* tetragonal Au4V (I4/m, No. 87), (1 1 0) surface, 9.1 Å slab: DFT (PBEsol) work function 4.99 eV
* face-centered cubic Pd, (1 1 1) surface, 15.9 Å slab: DFT (r2SCAN) density of states within about 0.2 eV of the Fermi level 2.051 states/eV per atom
* tetragonal AlGa2PAs2 (I-4m2, No. 119): PET-OMAD-S (machine-learned potential) energy of formation -0.37 eV per atom
* β-AlNi, H_{i}^{0}, supercell size: 32 atoms, chemical potential limit: Ni-rich: DFT (PBEsol) defect formation energy 0.61 eV